Computed values

According to r²SCAN, Na$_4$SiGeSO$_5$ (No. 8) has an average electron effective mass of 0.45 m_0. At the revPBE level, Cd$_3$Zn$_3$Se$_3$Te$_2$S (No. 8) shows an average electron effective mass of 0.08 m_0. At the PBE level, ordered Cd$_{0.5}$Hg$_{0.5}$InAlO$_4$ (No. 6) shows an average electron effective mass of 0.18 m_0. According to LDA, MoSTe (No. 160) has an average electron effective mass of 0.62 m_0. At the LDA level, Ag$_2$Bi$_2$TeSCl$_4$ (No. 38) shows an average electron effective mass of 0.32 m_0. At the PBEsol level, In3AlP3Sb (Pmm2) shows an average electron effective mass of 0.05 m_0. According to PBEsol, Na2Se3 (Cmc21) has an average electron effective mass of 0.32 m_0. At the rev-vdW-DF2 level, orthorhombic Sb$_2$Se$_3$ (No. 62) shows an average electron effective mass of 0.42 m_0. In the lab, Sb2Se3 (Pnma) shows an electron mass of 2.2 m_e.